Computed values

HSE06 gives a (110)-oriented surface of Pd5Au4Bi in #123 (film 7.1 angstroms in thickness) a density of states N(E) averaged over approximately EF ± 0.2 eV of 0.345 states/eV per atom.
r2SCAN gives Ga4AlAsSb4 in #8 a calculated bandgap energy of 0.00 eV.
vdW-DF2 predicts that scandium replacing hafnium (Sc_Hf) (site 2 of 2) in Hf3Ta2NbC6 in #164 (on 1 of 9 sublattice sites) (remark: doubtful) has an energy of substitution of -0.06 eV.
HSE06 predicts that a (001)-oriented surface of HfPdAu2 in #59 (film 10.0 angstroms in thickness) has a density of states N(E) averaged over approximately EF ± 0.2 eV of 0.422 states/eV per atom.
r2SCAN gives oxygen replacing nitrogen (O_N) in rock-salt YN in #225 (on 1 of 16 sublattice sites) an a of 4.888 Å, an average distance from the dopant site to its 6 nearest neighbors of 2.480 Å and a ΔV_atom/V_atom of -0.523 %.
WC predicts that a (11-20)-oriented surface of In5NP3As in #160 (film 6.1 angstroms in thickness) (remark: doubtful: it includes the strain energy of another functional's geometry) has a γ_surf of 0.64 J m⁻².
r²SCAN+rVV10 predicts that a free-standing 2D crystal of CrPS3Te in #12 (layer count 2) has a conduction-band effective mass of 0.42 m0.
HSEsol gives a free-standing 2D crystal of GeSbSe in #12 (1L) a calculated bandgap energy of 0.90 eV.
SCAN+rVV10 predicts that magnesium replacing indium (Mg_In) in HfAu2In in #225 (on 1 of 8 sublattice sites) has a density of states N(E) averaged over approximately EF ± 0.4 eV of 0.269 states/eV per atom.
EAM (force field) predicts that a (110)-oriented surface of Ta3Mo in #225 (film 6.9 angstroms in thickness) has a γ_surf of 2.09 J m⁻².
HISS+SOC gives Ir2CoAl4 in #166 a density of states N(E) averaged over approximately EF ± 0.2 eV of 0.353 states/eV per atom.
r2SCAN predicts that a (010)-oriented surface of La2NiAgZn in #11 (film 9.0 angstroms in thickness) has an E_vac − EF of 3.18 eV.